At the rev-vdW-DF2 level, BuSH adsorbed on bare Rh(111) (coverage 1.01 per nm², intact) (remark: at best metastable, as a reacted form is lower in r2SCAN+rVV10) shows a shortest bond from adsorbate S to surface Rh of 2.26 Å.